Simulation summary

| compound | space group | case | theory | remark | result |
|---|---|---|---|---|---|
| SnHf2 | I4/mcm | (101) surface, 12.9 Å thin film | r2SCAN meta-GGA | - | work function Φ 3.67 eV |
| ZnCu2SiSe2Te2 | C2 | In_Zn defect, dopant: In, 25% | TM | doubtful | net spin magnetic moment per cell 0.337 Bohr magnetons; maximum spin magnetic moment on a single atom 0.069 Bohr magnetons |
| Mo | Im-3m | Sr substituting for Mo, 6.25% Sr | r2SCAN meta-GGA | - | electronic DOS in a window of about ±0.4 eV centered on the Fermi energy 0.610 states/eV per atom |
| In4Au3Sb2 | Immm | (010) surface, 9.4 Å thin film | HISS | - | work function Φ 4.60 eV |
| Tl2NaKO2 | Cm | (010) surface, 7.1 Å thin film | r2SCAN+D3(BJ)-ATM | - | surface energy 0.38 J/m² |
| GaNi2Y2 | Immm | (100) surface, 6.2 Å thin film | r2SCAN meta-GGA | - | average nearest-neighbour interatomic distance 2.531 Å; film thickness (nucleus to nucleus) 4.244 Å; minimum nearest-neighbour distance 2.312 Å |
| Pb3Cs4GeSb4 | Cm | - | HSE06 hybrid DFT | - | computed energy band gap 0.49 eV |
| Al2InSc5 | I4/mcm | Ti_Sc defect (6-fold site), on 1 of 20 sublattice sites | r2SCAN+SOC | doubtful: it includes the strain energy of another functional's geometry | substitutional energy 0.61 eV |
| Al3In5P7As | R3m | Si_P defect (site 6 of 7), on 1 of 28 sublattice sites | DFT (PBEsol) | - | substitutional energy 1.51 eV |
| CsAlSe2 | C2/c | (001) surface, 22.2 Å film | MACE-MPA-0 (machine-learned potential) | - | surface energy 0.39 J/m² |
| RuCo4Ni | Amm2 | - | r2SCAN meta-GGA | - | electronic DOS in a window of about ±0.2 eV centered on the Fermi energy 0.860 states/eV per atom; spin polarisation near the Fermi level -43.69 %; maximum spin magnetic moment on a single atom 1.991 Bohr magnetons |
| GaBiO3 | Pmc21 | (010) surface, 17.6 Å thin film | HISS | - | electron affinity (EA) 3.49 eV |